Simulation summary

BEEF-vdW run on IrRh5Pt4 in P4/mmm, Ag substituting for Rh (site 2 of 3), 10% Ag finished: density of states within about 0.4 eV of the Fermi level = 1.519 states/eV per atom
DFT (LDA) run on HfNb2Al4 in I4/mmm finished: density of states within about 0.4 eV of the Fermi level = 0.441 states/eV per atom
DFT-PBEsol run on UAsTe in P4/nmm, bismuth replacing tellurium, site fraction 1/8 finished: density of states within about 0.4 eV of the Fermi level = 2.204 states/eV per atom, spin polarisation near the Fermi level = 82.06 %, net spin moment of the cell = 17.44 μB, largest spin moment on one atom = 2.017 μB
DFT (r2SCAN) run on Sc2Zr2BiAs in I4mm, phosphorus replacing bismuth, site fraction 1/5 finished: density of states within about 0.4 eV of the Fermi level = 0.811 states/eV per atom
DFT-PBEsol run on Heusler LiNi2Ge, platinum replacing nickel, site fraction 1/16 finished: density of states within about 0.4 eV of the Fermi level = 0.577 states/eV per atom
DFT-PBEsol run on Ti2MnTe6, two-dimensional (2D) nanosheet finished: density of states within about 0.4 eV of the Fermi level = 0.532 states/eV per atom, spin polarisation near the Fermi level = -17.18 %, largest spin moment on one atom = 2.714 μB
DFT (r2SCAN) run on D022 TiAl3 in I4/mmm, Au substituting for Al (site 1 of 2), 1 in 27 finished: density of states within about 0.4 eV of the Fermi level = 0.491 states/eV per atom
DFT-PBEsol run on CaRhCu4 in F-43m, neutral Cu vacancy, 24-atom cell finished: density of states within about 0.4 eV of the Fermi level = 0.425 states/eV per atom
DFT-PBEsol run on Mn2Ga5 in P4/mbm, titanium replacing manganese, site fraction 1/12 finished: density of states within about 0.4 eV of the Fermi level = 0.458 states/eV per atom, spin polarisation near the Fermi level = -9.76 %, net spin moment of the cell = 22.76 μB, largest spin moment on one atom = 2.416 μB
vdW-DF2 run on MgY2Rh3 in P-3m1, iridium replacing rhodium (next to 4 Mg and 4 Y), site fraction 1/18 finished: density of states within about 0.4 eV of the Fermi level = 0.363 states/eV per atom
vdW-DF3-opt2 run on Ti4GeC2P in P-6m2, neutral carbon self-interstitial, 32 atoms per supercell finished: density of states within about 0.4 eV of the Fermi level = 0.369 states/eV per atom
DFT (LDA) run on Ag7Al in Fm-3m, silicon replacing aluminum, site fraction 1/4 finished: density of states within about 0.4 eV of the Fermi level = 0.260 states/eV per atom
LDA+U run on CoCuO3 in R-3 finished: density of states within about 0.4 eV of the Fermi level = 0.766 states/eV per atom
DFT-PBEsol run on W6PtAl in Pm-3 finished: density of states within about 0.4 eV of the Fermi level = 0.489 states/eV per atom
hybrid DFT (HSE06) run on Ta3NbV2C3 in Cm, neutral vanadium self-interstitial, 27 atoms per supercell finished: density of states within about 0.4 eV of the Fermi level = 0.304 states/eV per atom
DFT-PBEsol run on YMnPt6 in P4/mmm, copper replacing platinum (next to 4 Mn and 8 Pt), site fraction 1/24 finished: density of states within about 0.4 eV of the Fermi level = 0.740 states/eV per atom, spin polarisation near the Fermi level = 18.84 %, largest spin moment on one atom = 3.805 μB
BEEF-vdW run on Hf5CuZn4 in P4/mmm, neutral Zn vacancy (site 1 of 2), 40-atom cell finished: density of states within about 0.4 eV of the Fermi level = 0.770 states/eV per atom
DFT (r2SCAN) run on Nb5Ga2Sb in I4/mcm, neutral missing niobium atom (11-fold site), 32 atoms per supercell finished: density of states within about 0.4 eV of the Fermi level = 0.470 states/eV per atom
r2SCAN+D3(BJ)-ATM run on Hf3ZrS7Te in P3m1 (remark: doubtful) finished: density of states within about 0.4 eV of the Fermi level = 0.162 states/eV per atom
hybrid DFT (HSE06) run on Mg4CuSe5 in Immm finished: density of states within about 0.4 eV of the Fermi level = 0.183 states/eV per atom
SOGGA run on Ga(110) slab in Cmcm, 13.1 Å thick film finished: density of states within about 0.4 eV of the Fermi level = 0.365 states/eV per atom
hybrid DFT (HSE06) run on MgLa2Zn in Fm-3m, neutral antisite zinc on the magnesium sublattice, 32 atoms per supercell finished: density of states within about 0.4 eV of the Fermi level = 0.789 states/eV per atom
SG4 run on HfNiCuIn in P-3m1, tantalum replacing hafnium, site fraction 1/8 finished: density of states within about 0.4 eV of the Fermi level = 0.524 states/eV per atom
r2SCAN+rVV10 run on Zr2FeNi9 in P4/mmm, neutral missing nickel atom (site 1 of 4), 48 atoms per supercell finished: density of states within about 0.4 eV of the Fermi level = 0.389 states/eV per atom, spin polarisation near the Fermi level = -41.12 %, net spin moment of the cell = 20.55 μB, largest spin moment on one atom = 3.348 μB
hybrid DFT (HSE06) run on Ru4Rh5 in I4/mmm, palladium replacing rhodium (next to 8 Rh and 4 Ru), site fraction 1/15 finished: density of states within about 0.4 eV of the Fermi level = 0.696 states/eV per atom
hybrid DFT (HSE06) run on rocksalt ScS in Fm-3m, oxygen replacing sulfur, site fraction 1/16 finished: density of states within about 0.4 eV of the Fermi level = 0.446 states/eV per atom
DFT (r2SCAN) run on Y2Cu4GaAl3 in P-4m2, neutral antisite aluminum on the yttrium sublattice, 30 atoms per supercell finished: density of states within about 0.4 eV of the Fermi level = 0.403 states/eV per atom
DFT (LDA) run on Y3Zn in P4/mmm, neutral O interstitial, 32-atom cell finished: density of states within about 0.4 eV of the Fermi level = 1.229 states/eV per atom
hybrid DFT (HSE06) run on Ca2Ag in I4/mcm, neutral missing calcium atom, 24 atoms per supercell finished: density of states within about 0.4 eV of the Fermi level = 0.614 states/eV per atom
r2SCAN-L run on Ti3Ta2C4 in C2/m, lead replacing tantalum, site fraction 1/6 finished: density of states within about 0.4 eV of the Fermi level = 0.334 states/eV per atom
vdW-DF2 run on TaWMo3 in I4mm finished: density of states within about 0.4 eV of the Fermi level = 0.464 states/eV per atom
hybrid DFT (HSE06) run on K2NaCdF6 in I4/m, neutral hydrogen interstitial defect, 30 atoms per supercell (remark: doubtful: the average over energy may be far from the value at the Fermi level itself, and can even change the other way) finished: density of states within about 0.4 eV of the Fermi level = 0.395 states/eV per atom